We ran r²SCAN+rVV10 on the etch step *Ga + *AsH2 + HCl(g) → *Ga-Cl + AsH3(g) (HCl turning AsH2 into AsH3; once the site has reacted with 1 HCl) on GaAs(110), with one OH on each top Ga and one H on each top As (1.35 nm² surface cell) (remark: the saddle covers only a later part of the step; the surface is metastable, as it has a lower form) and found that its Bader charge of the reacting As atom at the transition state is 0.62 e, its Bader charge of the reacting Cl atom at the transition state is -0.71 e and its Bader charge of the reacting H atom at the transition state is 0.03 e.